Ti2Nb2WRu3 (P4/mmm) | MACE-MPA-0 (machine-learned potential) | energy relative to the P4mm order with 17% unlike pairs 51.84 meV/atom